Computed values

- EuTiO₃Cl (C2/m): DFT-r2SCAN maximum phonon frequency 782 cm^-1, highest long-wavelength LO phonon frequency ωLO 782 cm^-1, ⟨ωph⟩ 309 cm^-1, Debye characteristic temperature from the first moment of the phonon spectrum 593 K, width of the largest phonon bandgap 0 cm^-1, zero-point energy 57.5 meV per atom